DFT results

| formula | space group | system | theory | remark | result | experiment |
|---|---|---|---|---|---|---|
| MgTiAg4 | Cmmm | - | LDA | - | density of states within about 0.4 eV of the Fermi level 0.511 states/eV per atom | - |
| GeO2 | P1 | - | r2SCAN | - | density 2.947 g/cm³; mean distance to the nearest neighbour 1.742 Å; lattice constant a 5.166 Å; lattice constant b 7.458 Å; lattice constant c 7.462 Å; mean distance from the Ge site to its 4 nearest neighbours 1.748 Å | GeO2 (amorphous): density 3.63 g/cm³ (290 K) |
| In2Zn2CdO6 | No. 160 | under biaxial strain of +3% in the (11-20) plane | PBEsol | - | lowest optical phonon at the zone centre (negative if imaginary) 43.19 cm⁻¹ | - |
| ordered ZnSn0.5Ge0.5Sb2 | No. 82 | - | SevenNet-l3i5 (machine-learned potential) | - | volume 31.2 Å³/atom | - |
| Nb2C | No. 164 | - | r2SCAN | - | volume 14.1 Å³/atom | - |
| AgMgCsTe2 | No. 119 | - | PET-OMat-S (machine-learned potential) | - | bulk modulus 19 GPa | - |
| InSbS3 | No. 31 | with the lattice vectors of BiSbS3 | r2SCAN+D3(BJ) | doubtful: a control may not isolate what it is meant to, or may not be quite as described | mean distance to the nearest neighbour 2.503 Å; mean distance from the In site to its first shell of neighbours 2.876 Å | - |
| PdSrO3 | No. 12 | under biaxial strain of -1% in the (010) plane | r2SCAN | - | lowest optical phonon at the zone centre (negative if imaginary) 79.28 cm⁻¹; mean electronic relative permittivity 5.460; long-wavelength refractive index (mean over directions) 2.337 | - |
| Bi2PbO4 | No. 166 | - | LDA | - | formation energy -1.35 eV/atom | - |
| AlScYN3 | No. 156 | uniaxially strained by +2% along [0001] | PBEsol | - | mean transverse strain -0.359 % | - |
| GaIn3NP2As | No. 6 | - | r2SCAN | - | density 5.336 g/cm³; mean distance to the nearest neighbour 2.289 Å; lattice constant a 5.549 Å; lattice constant b 3.962 Å; lattice constant c 7.999 Å; β of the conventional cell 90.48 ° | - |
| Ag2CdZr | No. 119 | - | PET-OMAD-S (machine-learned potential) | without LO-TO splitting | highest zone-center phonon 183 cm-1 | - |
| BaSb2B2O7 | R32 | - | HSE06 | - | computed smallest direct gap 4.031 eV | - |
| ordered Cs2Sr2As0.5P0.5Bi | No. 107 | - | vdW-DF3-opt1 | - | volume 42.8 Å³/atom | - |
| NiAlSb | F-43m | - | PET-OMat-S (machine-learned potential) | - | lowest optical phonon at the zone centre (negative if imaginary) 194.2 cm⁻¹ | - |
| NiPdMg2 | No. 123 | - | PET-OMat-S (machine-learned potential) | - | formation energy -0.42 eV/atom | - |
| CoPS | No. 31 | - | PBEsol | - | shear modulus (Hill average) 125.3 GPa; Young's modulus (Hill average) 303.5 GPa; Poisson's ratio (Hill average) 0.211; longitudinal speed of sound in a polycrystal 8.129 km/s; transverse speed of sound in a polycrystal 4.920 km/s; elastic Debye temperature 687.8 K | - |
| Cu2Au2ZrScMg2 | No. 115 | - | vdW-DF3-opt2 | - | density of states within about 0.2 eV of the Fermi level 0.606 states/eV per atom | - |
| Sn4NiPd | No. 166 | with the lattice vectors of CoNiSn4 | HSE06 | - | lowest optical phonon at the zone centre (negative if imaginary) 69.80 cm⁻¹ | - |
| GeSi5 | No. 119 | uniaxially strained by -1.6% along [001] | HSE06 | - | computed smallest direct gap 0.969 eV | - |
| SnAl4As2Se | No. 121 | - | r2SCAN | - | computed band gap 1.17 eV | - |
| BeCd2MgSSe3 | No. 6 | - | r2SCAN+SOC | - | formation energy -0.91 eV/atom | - |
| CsGeH3 | No. 160 | - | PBEsol | without LO-TO splitting | highest zone-center phonon 1629 cm-1 | - |
| InAg2Sr | No. 216 | - | HSE06 | - | formation energy -0.11 eV/atom | - |